First-principles data

Crystal; Symmetry; Functional; Double refraction at 589 nm (if that is longer than the direct-gap wavelength); Real part of the refractive index at 589 nm (provided the direct gap exceeds the photon energy)
β-trilithium tantalate; -; r2SCAN+rVV10 with independent particles and HSE06's gap, at 589 nm; 0.036; 1.94
LuSBr; Pmmn, #59; r2SCAN with independent particles and HSE06's gap, at 589 nm; 0.143; 2.15
Cd3(SeO3)2(SeO4); P21, #4; r2SCAN with independent particles and HSE06's gap, at 589 nm; 0.088; 1.90
ZrNCl; R-3m; r2SCAN+rVV10 with independent particles and HSE06's gap, at 589 nm; 0.143; 2.39
RbCu2TaS4; Ama2; r2SCAN with independent particles and HSE06's gap, at 589 nm; 0.131; 2.40
NaLiSi2C4; P3m1; r2SCAN+rVV10 with independent particles and HSE06's gap, at 589 nm; 0.090; 2.57
MgAsS3; C2/m, #12; r2SCAN with independent particles and HSE06's gap, at 589 nm; 0.367; 2.48
CsBrCl4; P-1, #2; r2SCAN+rVV10 with independent particles and HSE06's gap, at 589 nm; 0.676; 2.06
Ba2CuO2F; R-3m, #166; r2SCAN with independent particles and HSE06's gap, at 589 nm; 0.095; 1.87
Li2B2S5; Cmcm, #63; r2SCAN+rVV10 with independent particles and HSE06's gap, at 589 nm; 0.467; 2.17
NbS2Cl2; C2/m, #12; r2SCAN+rVV10 with independent particles and HSE06's gap, at 589 nm; 0.331; 2.58
delafossite copper indium oxide; -; r2SCAN+rVV10 with independent particles and HSE06's gap, at 589 nm; 0.202; 2.15
SnTa2O6; C2/c, #15; r2SCAN+rVV10 with independent particles and HSE06's gap, at 589 nm; 0.188; 2.43
Hg2W2O7; P-1, #2; r2SCAN with independent particles and HSE06's gap, at 589 nm; 0.314; 2.30
Ba3Hf2O7; I4/mmm; r2SCAN with independent particles and HSE06's gap, at 589 nm; 0.025; 2.02
titanite-type CaGe2O5; C2/c, #15; r2SCAN+rVV10 with independent particles and HSE06's gap, at 589 nm; 0.041; 1.85
BaNiO2; Cmcm, #63; r2SCAN+rVV10 with independent particles and HSE06's gap, at 589 nm; 0.357; 2.23
LiScIn2Cl6; Fm-3m; r2SCAN+rVV10 with independent particles and HSE06's gap, at 589 nm; 0.000; 2.09
SnBrCl; Pnma, #62; r2SCAN+rVV10 with independent particles and HSE06's gap, at 589 nm; 0.112; 2.47
Sn2ClF3; P213, #198; r2SCAN with independent particles and HSE06's gap, at 589 nm; 0.000; 2.01
cubic cadmium difluoride; -; r2SCAN+rVV10 with independent particles and HSE06's gap, at 589 nm; 0.000; 1.60
Ca2VN3; C2/c, #15; r2SCAN+rVV10 with independent particles and HSE06's gap, at 589 nm; 0.099; 2.72
double perovskite cesium sodium scandium chloride; Fm-3m, #225; r2SCAN+rVV10 with independent particles and HSE06's gap, at 589 nm; 0.000; 1.74
orthorhombic tin difluoride; -; r2SCAN with independent particles and HSE06's gap, at 589 nm; 0.044; 1.86